Formula  Space group  Theory  Net moment [μB per atom]
BaAg2  P6/mmm  r2SCAN  0.00